DFT results

Within optB88-vdW//r²SCAN+rVV10, (cyclopentadienyl)tris(dimethylamido)hafnium adsorbed on TiN(111) capped by 1 ML O in the next-layer N positions, with one in three O bearing H (cell footprint 0.93 nm²) (remark: not checked against measurements; crowded by its periodic images) is found to have an adsorption energy of the intact molecule, negative when bound of -1.61 eV.
Within HSE06-D3(BJ)//r²SCAN+rVV10, HfCl4 adsorbed on a full inhibitor layer of tris(dimethylamino)(methyl)silane (bound by SiMe(NMe2)3 + H* → SiC5H15N2* + C2H7N; 1.4 per nm²), less one molecule per cell, on a-SiO₂ slab with 4.1 surface OH per nm² (cell footprint 1.45 nm²) (remark: not checked against measurements; one patch of a glass that a learned potential made; the slab has a lower form) is found to have an adsorption energy of the intact molecule, negative when bound of -1.54 eV.
Within ωB97M-V//r²SCAN+rVV10, bis(cyclopentadienyl)dihydridomolybdenum adsorbed on amorphous Si₃N₄ with 4.3×10¹⁴ cm⁻² NH₂ and 4.3×10¹⁴ cm⁻² NH (cell footprint 1.16 nm²) (remark: not checked against measurements; one patch of a glass that a learned potential made; the slab has a lower form) is found to have an adsorption energy of the intact molecule, negative when bound of -0.96 eV.
Bis(ethylcyclopentadienyl)ruthenium adsorbed on a full inhibitor layer of methanesulfonic acid (bound by MeSO3H → CH3SO3* + ½ H2; 5.7 per nm²), less one molecule per cell, on bare Ru(0001) (1.57 nm² cell) was studied in r²SCAN+rVV10 (remark: not checked against measurements), where its adsorption energy of the intact molecule, negative when bound equals -0.86 eV.
Iodoethane adsorbed on clean Cu(111) surface (cell footprint 0.88 nm²) was studied in r²SCAN+rVV10, where its adsorption energy of the intact molecule, negative when bound equals -0.87 eV.
Within rev-vdW-DF2//r²SCAN+rVV10, MoCl5 adsorbed on a full inhibitor layer of hexanethiol (bound by HexSH → C6H13S* + ½ H2; 6.1 per nm²), less one molecule per cell, on clean W(110) surface (cell footprint 1.48 nm²) (remark: not checked against measurements; it binds more strongly between the inhibitors; the adsorbed precursor is ionized, so this holds only at about one per cell; the reference layer relaxed to a lower form) is found to have an adsorption energy of the intact molecule, negative when bound of -1.51 eV.
MoO2Cl2 adsorbed on a full inhibitor layer of acetylacetone (enol) (bound by Hacac → C5H7O2* + ½ H2; 2.7 per nm²), less one molecule per cell, on bare Co(0001) (1.47 nm² cell) was studied in rev-vdW-DF2//r²SCAN+rVV10 (remark: not checked against measurements), where its adsorption energy of the intact molecule, negative when bound equals -2.04 eV.
Trimethylgallium adsorbed on amorphous Al2O3 with 7.2 OH per nm² (1.11 nm² cell) was studied in optB88-vdW//r²SCAN+rVV10 (remark: not checked against measurements; includes a surface proton's move; one patch of a glass that a learned potential made; the slab has a lower form), where its adsorption energy of the intact molecule, negative when bound equals -1.25 eV.
Within r²SCAN+rVV10, bis(tert-butylimido)bis(dimethylamido)molybdenum adsorbed on clean Mo(110) surface (cell footprint 1.54 nm²) is found to have an adsorption energy of the intact molecule, negative when bound of -5.30 eV.
Within optB88-vdW//r²SCAN+rVV10, (cyclopentadienyl)trimethoxohafnium adsorbed on Cu native-oxide surrogate, Cu₂O(100) with 5.6 bridging OH per square nanometer (cell footprint 1.43 nm²) (remark: not checked against measurements) is found to have an adsorption energy of the intact molecule, negative when bound of -1.23 eV.
Tetrakis(tert-butoxo)hafnium adsorbed on a full inhibitor layer of acetylacetone (enol) (bound by Hacac + OH* → C5H7O2* + H2O; 3.3 per nm²) on a-HfO₂ slab with 6.7 surface OH per nm² (cell footprint 1.19 nm²) was studied in rev-vdW-DF2//r²SCAN+rVV10 (remark: not checked against measurements; crowded by its periodic images; one patch of a glass that a learned potential made), where its adsorption energy of the intact molecule, negative when bound equals -0.90 eV.
Within HSE06-D3(BJ)//r²SCAN+rVV10, bis(ethylcyclopentadienyl)ruthenium adsorbed on a full inhibitor layer of ethanol (bound by EtOH + OH* → C2H5O* + H2O; 4.7 per nm²), less one molecule per cell, on a-Ta₂O₅ slab with 4.7 surface OH per nm² (cell footprint 1.27 nm²) (remark: not checked against measurements; one patch of a glass that a learned potential made; the slab has a lower form) is found to have an adsorption energy of the intact molecule, negative when bound of -0.93 eV.
Within rev-vdW-DF2//r²SCAN+rVV10, H2O adsorbed on a full inhibitor layer of acetic acid (bound by AcOH + OH* → C2H3O2* + H2O; 3.4 per nm²) on amorphous WO3 with 4.1 OH per nm² (a model of tungsten's native oxide) (1.46 nm² cell) (remark: r2SCAN+rVV10 missed its lab check on layers' densities and losses; one patch of a glass that a learned potential made) is found to have an adsorption energy of the intact molecule, negative when bound of -0.84 eV.
Methoxo(methyl)bis(methylcyclopentadienyl)hafnium adsorbed on a-TiO₂ slab with 4.1 surface OH per nm² (cell footprint 1.46 nm²) was studied in HSE06-D3(BJ)//r²SCAN+rVV10 (remark: not checked against measurements; one patch of a glass that a learned potential made), where its adsorption energy of the intact molecule, negative when bound equals -1.79 eV.